[r2SCAN+D3(BJ)] Ba₄Hf₃O₁₀ [I4/mmm], at p = 8 GPa: lowest optical phonon frequency at Γ (imaginary shown as negative) = 52.02 1/cm, mean electronic dielectric constant ε_∞ = 4.260, static refractive index n(0) averaged over directions = 2.064, birefringence (n_e − n_o) = 0.015